Calculated properties

With HSE03, we obtain for Fe₉Al₈In₄ (P1, #1) a N(E) within ~0.4 eV of EF of 0.251 states/eV per atom, a spin polarization near the Fermi level of -22.00 % and a maximum atom-resolved spin moment of 2.778 μ_B.
Calculations on SnSSe (C2/c, #15) with HISS (remark: doubtful) yield a conduction-band effective mass of 0.40 m_0.
With hybrid DFT (HSE06), we obtain for a neutral Cr-on-Au antisite (site 2 of 3) in CrAu5 (Cmmm) (24-atom cell, Au-rich) (remark: doubtful: it includes the strain energy of another functional's geometry) a formation enthalpy of 0.6 eV.
Calculations on the (001) facet of Zr₃Al₂O (P4₁32, #213) (5.5 Å thin film) with r2SCAN+rVV10 yield a CBM depth below vacuum of 3.4 eV.
Calculations on Co3NiAg2Sb8 (Cm) with MACE-MPA-0 (machine-learned potential) yield an E_f of 0.0 eV atom⁻¹.
With DFT (r2SCAN), we obtain for a Li-on-Hf substitution in Th3P4-type Hf₃N₄ (sublattice concentration 1/12) (remark: doubtful: the moment doesn't fit the electron count, so bands are partly filled on this k-mesh) a net spin magnetization integrated over the cell of 1.141 μ_B and a maximum atom-resolved spin moment of 0.152 μ_B.
With hybrid DFT (HSE06), we obtain for a Lu-on-La substitution (8-fold site) in La₃Pd₂Sn₄ (C2/m, #12) (sublattice concentration 1/12) a N(E) within ~0.4 eV of EF of 0.408 states/eV per atom.
With DFT (r2SCAN), we obtain for a neutral Si interstitial in TaSi2C3 (Cm) (36-atom cell) a maximum host-atom displacement of 1.206 Å.
With hybrid DFT (HSE06), we obtain for MgSiSbAs (I212121) a unit cell dimension a of 6.073 Å, a lattice constant b of 6.218 Å, a cell parameter along the c axis of 11.25 Å, a D_calc of 3.895 g cm⁻³, a mean nearest-neighbor separation of 2.498 Å and an average nearest-neighbor distance around Mg (CN = 4) of 2.724 Å.
With hybrid DFT (HSE06), we obtain for Pb substituting for As (3-fold site) in MoNiAs (P-62m) (1 in 9) a N(E) within ~0.4 eV of EF of 0.486 states/eV per atom.
With hybrid DFT (HSE06), we obtain for the (11-20) surface of FrKCl2 (R-3m) (9.3 Å film) a surface energy of 0.2 J m⁻².
Calculations on hexagonal close-packed Al with HSEsol yield a calculated energy band gap of 0.0 eV. In the lab, Al (phase not stated) shows a band gap of 0 eV (a metal, no gap).
With DFT-PBEsol, we obtain for MgIrGe (P4/nmm, #129) an E_f of -0.4 eV atom⁻¹.
With r2SCAN-L, we obtain for a neutral N vacancy (site 3 of 3) in In3AlN3As (P3m1) (32-atom cell) a N(E) within ~0.4 eV of EF of 0.129 states/eV per atom.
With HISS+SOC, we obtain for the (100) facet of ordered Rb₀.₅K₀.₅BiO₂ (C2, #5) (6.5 Å thin film) a CBM depth below vacuum of 1.9 eV.
Calculations on Ag₂TlAlS₄ (I4̄, #82) with hybrid DFT (HSE06) yield a V/N of 23 Å³ per atom.
Calculations on the (001) facet of EuCoO₃ perovskite (10.5 Å thin film) with DFT-PBEsol yield a mean nearest-neighbor separation of 1.953 Å, a slab thickness between the outermost nuclei of 9.818 Å and a separation of the closest pair of atoms of 1.806 Å.
With hybrid DFT (HSE06), we obtain for ordered Cd₀.₈Hg₀.₂S₀.₆Se₀.₄ (Imm2, #44) a unit cell dimension a of 4.242 Å, a lattice constant b of 21.23 Å, a cell parameter along the c axis of 5.993 Å, a D_calc of 5.564 g cm⁻³, a mean nearest-neighbor separation of 2.574 Å and a separation of the closest pair of atoms of 2.548 Å.
Calculations on a Zr-on-Pt substitution (next to 12 Pt) in Pt₇Cu (Fm3̄m, #225) (sublattice concentration 1/28) with DFT-PBEsol yield a N(E) within ~0.4 eV of EF of 1.052 states/eV per atom.
With hybrid DFT (HSE06), we obtain for W substituting for Hf in HfO2 (P42/nmc) (6.25% W) a unit cell dimension a of 3.571 Å, a cell parameter along the c axis of 5.157 Å, a ⟨d⟩ from the doped site to its 4 NNs of 2.024 Å and a relative variation of the volume per atom of -0.823 %.
With SCAN, we obtain for RbBaHgBi (F4̄3m, #216) a calculated minimum vertical band gap of 1.117 eV.
Calculations on a Br-on-Te substitution in PbTe₂ (I4/mcm, #140) (sublattice concentration 1/16) with DFT (LDA) yield a N(E) within ~0.4 eV of EF of 0.259 states/eV per atom.
With DFT-PBEsol, we obtain for ordered Bi₂S₂.₅Se₀.₅ (C2/m, #12) (remark: doubtful) a conduction-band effective mass of 0.18 m_0.
With DFT (r2SCAN), we obtain for the (110) facet of La₃ScZn₄ (P4/mmm, #123) (9.8 Å thin film) a work function Φ of 3.0 eV.
Calculations on a neutral Rh antisite on the Hf site in Hf₃Rh₃Ni₂B (P6̄2m, #189) (calculated in a cell of 27 atoms) with DFT (r2SCAN) yield a N(E) within ~0.4 eV of EF of 0.429 states/eV per atom.
Calculations on TaNb2Ge6 (C222) with r2SCAN+D3(BJ) yield a calculated energy band gap of 0.0 eV.
With BEEF-vdW, we obtain for a neutral Al antisite on the Bi site in Hf₃Zr₃AlBi₂ (P6̄2m, #189) (calculated in a cell of 27 atoms) a N(E) within ~0.4 eV of EF of 0.604 states/eV per atom.
Calculations on the (100) facet of ordered ZnS₀.₆Se₀.₄ (Imm2, #44) (7.7 Å thin film) with hybrid DFT (HSE06) yield an ionization potential (IP) of 6.6 eV.
Calculations on a neutral Cu antisite on the Sc site (site 3 of 3) in Sc₅CuZn₄ (P4/mmm, #123) (supercell size: 40 atoms, reference: pure elements) with r2SCAN+rVV10 yield a formation enthalpy of 1.2 eV.
With DFT (r2SCAN), we obtain for Hf₄ZrSc₃Al₁₂ (P1, #1) a N(E) within ~0.4 eV of EF of 0.600 states/eV per atom and an alloy formation enthalpy from the C2 parent compounds HfZrAl₃ and HfScAl₃ of 5.334 meV atom⁻¹.
Calculations on LaAuZn₂Ge (I4mm, #107) with hybrid DFT (HSE06) yield a N(E) within ~0.2 eV of EF of 0.344 states/eV per atom.
With DFT (r2SCAN), we obtain for Hf₂PtGa₂ (C2/m, #12) a N(E) within ~0.2 eV of EF of 0.636 states/eV per atom.